Simulation summary

| compound | space group | system | functional | remark | result |
|---|---|---|---|---|---|
| GaN | P63mc | ordered alloy with Be on 1 of 8 Ga sites, wurtzite structure, neutral Ga7BeN8 cell of symmetry P3m1, in tension along [0001], other stresses relaxed | r2SCAN | - | volume change (at 1% tensile strain) 0.6 %; volume change (at 2.5% tensile strain) 1.5 %; volume change (at 5% tensile strain) 3.0 %; volume change (at 7.5% tensile strain) 4.8 %; volume change (at 8.8% tensile strain) 5.7 %; volume change (at 9.4% tensile strain) 6.2 % |
| Si | Fd$\bar{3}$m | ordered alloy with Sn on 1 of 32 Si sites, cell formula Si$_{31}$Sn, SG I$\bar{4}$3m, charge 0, tensile axis [111], other σ$_{ij}$ = 0 | r2SCAN | - | volume change (at 15% tensile strain) 11.6 %; volume change (at 17.5% tensile strain) 13.6 %; volume change (at 20% tensile strain) 15.8 %; volume change (at 22.5% tensile strain) 18.4 % |
| SiO$_2$ | P3$_1$21 | α-quartz phase, sheared on the (0001) plane in the [$\bar{1}$2$\bar{1}$0] direction, remaining stresses relaxed to zero | r2SCAN | the indices depend on the axes' setting, which may be turned 180° about c from the usual one; past the peak, where the crystal may have given way; past the first instability in r2SCAN | volume change (at 14.9% shear strain) 0.9 % |
| intermetallic RuAl | Pm$\bar{3}$m | under uniaxial compression along [100], all other stress components relaxed | r2SCAN | past the first instability in r2SCAN | volume change (at 18% compressive strain) -5.4 %; volume change (at 19% compressive strain) -4.6 % |
| SiC | P6$_3$mc | 4H, relaxed (pure) shear in the (11$\bar{2}$2)[11$\bar{2}$$\bar{3}$] system | r2SCAN | - | volume change (at 21% shear strain) 0.8 %; volume change (at 24.5% shear strain) 1.3 %; volume change (at 28% shear strain) 2.0 %; volume change (at 29.8% shear strain) 2.2 %; volume change (at 31.5% shear strain) 2.4 %; volume change (at 33.2% shear strain) 2.0 % |
| cobalt silicide (CoSi$_2$) | Fm$\bar{3}$m | CaF2 prototype, tensile axis ∥ [111], all other σ$_{ij}$ = 0 | r2SCAN | the structure may change to another form before the highest stress | volume change (at 9.4% tensile strain) 3.3 %; volume change (at 10% tensile strain) 3.4 %; volume change (at 12.5% tensile strain) 4.7 %; volume change (at 15% tensile strain) 6.1 %; volume change (at 17.5% tensile strain) 7.5 %; volume change (at 20% tensile strain) 9.1 % |
| Ge | Fd$\bar{3}$m | under (111)[$\bar{1}$$\bar{1}$2] shear, all other stress components relaxed | r2SCAN | - | volume change (at 1.4% shear strain) 0.0 %; volume change (at 3.5% shear strain) 0.0 %; volume change (at 7% shear strain) 0.0 %; volume change (at 10.5% shear strain) 0.1 %; volume change (at 14% shear strain) 0.3 %; volume change (at 17.5% shear strain) 0.4 % |
| tungsten silicide (WSi$_2$) | I4/mmm | C11b phase, sheared on the (110) plane in the [1$\bar{1}$1] direction with the other stresses relaxed, hydrostatic pressure fixed at 4 GPa, stress and strain measured from the hydrostatically loaded state | r2SCAN | - | volume change (at 1.4% shear strain) 0.0 %; volume change (at 3.5% shear strain) 0.1 %; volume change (at 7% shear strain) 0.3 %; volume change (at 10.5% shear strain) 0.7 %; volume change (at 14% shear strain) 1.2 %; volume change (at 17.5% shear strain) 1.8 % |
| aluminum nitride (AlN) | P6$_3$mc | ordered alloy with Zn on 1 of 8 Al sites, wurtzite-type, uncharged Al$_7$ZnN$_8$ cell in space group P3m1, [0001] tensile loading with all other stresses relaxed to zero | r2SCAN | - | volume change (at 15% tensile strain) 11.5 %; volume change (at 15.6% tensile strain) 12.1 %; volume change (at 15.9% tensile strain) 12.5 % |
| Ta | Im-3m | under a constant hydrostatic pressure of 8 GPa, in tension along [100], other stresses relaxed, stress and strain counted from the hydrostatic state | r2SCAN | - | volume change (at 15% tensile strain) 3.9 %; volume change (at 16.5% tensile strain) 4.2 %; volume change (at 17.5% tensile strain) 4.4 %; volume change (at 18.1% tensile strain) 4.4 %; volume change (at 18.8% tensile strain) 4.4 %; volume change (at 20% tensile strain) 4.5 % |
| ZrO2 | P42/nmc | tetragonal structure, in shear on (011) along [100], other stresses relaxed | r2SCAN | - | volume change (at 1.4% shear strain) 0.1 %; volume change (at 2.4% shear strain) 0.2 %; volume change (at 3% shear strain) 0.4 %; volume change (at 3.5% shear strain) 0.5 %; volume change (at 3.9% shear strain) 0.7 %; volume change (at 4.4% shear strain) 1.0 % |
| C | Fd$\bar{3}$m | under (110)[1$\bar{1}$0] shear, all other stress components relaxed | r2SCAN | - | volume change (at 1.4% shear strain) 0.0 %; volume change (at 3.5% shear strain) 0.0 %; volume change (at 7% shear strain) 0.0 %; volume change (at 10.5% shear strain) 0.1 %; volume change (at 14% shear strain) 0.2 %; volume change (at 17.5% shear strain) 0.3 % |